DFT results

| Crystal | Symmetry | System | Method | Remark | Result |
|---|---|---|---|---|---|
| tetragonal Ru2Al3 | I4/mmm, No. 139 | Ru-rich by 0.2 at.% | r²SCAN + transition-state theory with r²SCAN vibrations | this method missed its lab check on diffusion in compounds; a lower path may exist; uses lower magnetic states in which it wasn't relaxed | Arrhenius activation energy at 300 °C of the net-transport (not tracer) diffusivity of Ru (along c) 3.82 eV; log10 of the net-transport (not tracer) diffusivity of Ru in cm²/s at 100 °C (along c) -52.7; log10 of the net-transport (not tracer) diffusivity of Ru in cm²/s at 300 °C (along c) -34.6; log10 of the net-transport (not tracer) diffusivity of Ru in cm²/s at 400 °C (along c) -29.7; prefactor of the net-transport (not tracer) diffusivity of Ru (along c) 0.09 cm²/s; activation volume of the net-transport (not tracer) diffusivity of Ru (along c) 0.95 atomic volumes |
| orthorhombic Ru2Si | Pnma, No. 62 | no deviation from stoichiometry | PBEsol + transition-state theory with r²SCAN vibrations | the same calculation in r2SCAN missed its lab check on diffusion in compounds; a lower path may exist | Arrhenius activation energy at 300 °C of the net-transport (not tracer) diffusivity of Ru (along c) 3.65 eV; log10 of the net-transport (not tracer) diffusivity of Ru in cm²/s at 100 °C (along c) -50.4; log10 of the net-transport (not tracer) diffusivity of Ru in cm²/s at 300 °C (along c) -33.2; log10 of the net-transport (not tracer) diffusivity of Ru in cm²/s at 400 °C (along c) -28.4 |